Simulation summary

Formula, Symmetry, System, Functional, Remark, Result
decomposition of adsorbed cyclo[C(CO)CHCHCHCH] to adsorbed cyclo[CCHCHCHCH] and adsorbed CO on Ir(100), -, -, harmonic transition-state theory on r²SCAN+rVV10//rev-vdW-DF2, the same calculation in rev-vdW-DF2 missed its lab check on barriers, "base-10 logarithm of the forward reaction rate constant in s⁻¹ at 200 °C 6.8; base-10 logarithm of the forward reaction rate constant in s⁻¹ at 300 °C 8.0; base-10 logarithm of the forward reaction rate constant in s⁻¹ at 400 °C 8.9; log₁₀(k_−1/s⁻¹), reverse step, per site with θ = 1 for each reacting adsorbate, T = 300 °C 1.4; log10 of the fraction of gas-phase collisions with the surface that lead to reaction at 300 °C 0.0"
the Σ9 (221)[1-10] symmetric tilt grain boundary in fcc Au, -, "pulled along its normal at 0 K with the lateral lattice held, 76-site bicrystal 5.8 Å across at its narrowest with boundaries 13 Å apart, 450 eV cutoff, strain counted from the clean bicrystal's length, tension positive", DFT (PBEsol), -, normal stress at 16.5% strain 13.8 GPa; normal stress at 17.25% strain 14.0 GPa
the reaction Rh(hfac)(CO)2* → Rh(hfac)(CO)* + CO* on Rh(211) precovered with 5.6 CO per nm², -, "1.78 nm² cell, hfac: hexafluoroacetylacetonate", RPBE//rev-vdW-DF2, it binds differently on the clean surface, "TS energy shift, covered minus clean surface, gas-referenced 2.92 eV"
magnesium oxide, "Fm-3m, #225", "nearest-neighbor H_i–Li_Mg pair, charge state -1, total spin 1/2, approximate point group C3v", DD-PBE0 on HSE06 geometries, this charge is never the stable one, summed spin population Σρ(H) 0.54 electrons; summed spin population Σρ(Li) 0.01 electrons; summed spin population Σρ(Mg) 0.02 electrons; summed spin population Σρ(O) 0.43 electrons
vanadium nitride, "P-6m2, #187", "vacancy-assisted Zn migration, replacing vanadium, with a vanadium-site vacancy as its partner", PBEsol on r²SCAN geometries, the same calculation in r2SCAN missed its lab check; a structure wasn't relaxed in its final electronic state, Ea for diffusion at constant cv 2.27 eV
bare hexagonal La2O3(0001), -, "ordered monolayer of the thiol C10H5F17S (R-SH → RS* + H*, R = 1H,1H,2H,2H-perfluorodecyl, H* on a surface anion), 2.49 molecules per nm², 1 per cell", optB88-vdW on rev-vdW-DF2 geometries, this kind of calculation missed its lab check; such changes were mostly too negative; includes a rearrangement of the surface, "work function shift ΔΦ on coating (vacuum-level step, excluding band bending) 0.00 eV"
Al2SiO5 on (0001)-oriented GaN, -, added O atom (bonded to 3 Ga at 1.90 to 1.92 Å; 1.2 Å into the GaN from the interface at the N face (000-1) of GaN) at an N dangling bond (backed by three Ga) with O in place of the N (charge 0; 1.2 Å into the GaN from the interface at the N face (000-1) of GaN) in a stack, PBEsol ΔSCF on HSE06 geometries, atoms' shifts narrowly missed their lab check; one small model of the interface; includes this model's interface dipole, "O 1s core-level shift with respect to the mean binding energy in the interior of a-Al2SiO5 without the defect -0.45 eV; initial-state O 1s CLS vs. the mean line of the defect-free a-Al2SiO5 interior 0.83 eV; O 1s binding energy shift arising from final-state effects, relative to the average line inside the amorphous Al2SiO5 in the absence of the defect -1.28 eV"
the reaction Si3H8* → SiH3SiH2* + SiH3* on Si-terminated C54-TiSi2(111) precovered with 5.9 I per nm², -, 1.36 nm² cell, harmonic transition-state theory on RPBE//rev-vdW-DF2, "it may split as it lands; the layer has a lower arrangement that the search missed; the layer rearranges into a higher form than its reference, and a lower one may exist; the reactant is unbound in this method, so this means little", base-10 logarithm of the forward reaction rate constant in s⁻¹ at 200 °C -10.1; base-10 logarithm of the forward reaction rate constant in s⁻¹ at 300 °C -6.6; base-10 logarithm of the forward reaction rate constant in s⁻¹ at 400 °C -4.1